Calculated properties

r2SCAN+rVV10 gives an isolated slab with 12 metal-atom layers built from bulk P42/nmc HfO2 in the (100) orientation (clean slab, indexed to a 3.6 × 3.6 × 5.2 Å bulk cell) (remark: not checked against measurements; it may have no barrier to the lower form; only metastable) an in-plane surface stress τ in the direction of the 5.16 Å cell vector (positive in tension) of -2.70 N/m, a transverse surface stress (90° to the 5.16 Å cell axis, tensile > 0) of 10.12 N/m and a magnitude of the shear component of the surface stress along the 5.16 Å axis of 0.04 N/m.